{"compound": "Bi2MnCl8", "space_group": "#12", "method": "r2SCAN+U+rVV10", "quadrupole coupling size (Mn) [MHz]": 16.2, "highest NQR line (Mn) [MHz]": 4.81}
{"compound": "BeCrSnF6", "space_group": "#1", "method": "r2SCAN+U+rVV10", "net moment [μB/atom]": 0.44}
{"compound": "Mn2Ge2O7", "space_group": "C2/m", "method": "r2SCAN+U", "nearest neighbours (Ge–O) [Å]": 1.72, "nearest neighbours (Mn–O) [Å]": 1.93}
{"compound": "K2Pu(BO3)2", "space_group": "R-3m", "method": "DFT-r2SCAN", "net moment [μB/atom]": 0.36}